Within hybrid DFT (HSE06), Mg4TaVAs6 (Cm) is found to have a calculated smallest direct gap of 1.141 eV.
ordered Cd0.4Zn0.6Se0.8Te0.2 (R3m) (lattice parameters set to Mg2Zn3Se4Te values) was studied in DFT (r2SCAN), where its calculated smallest direct gap equals 0.396 eV.